{"compound": "one Au atom adsorbed on the Ir(111) slab with an applied equibiaxial tensile strain of 1.5%", "method": "r2SCAN+rVV10", "remark": "the program warned about an electronic state", "hcp-hollow energy minus fcc-hollow energy [eV]": 0.087}
{"compound": "single adsorbed copper atom on a pseudomorphic copper double layer supported on Pt(111)", "method": "DFT (PBEsol)", "remark": "the added element's arrangement is assumed", "hcp-hollow energy minus fcc-hollow energy [eV]": -0.171}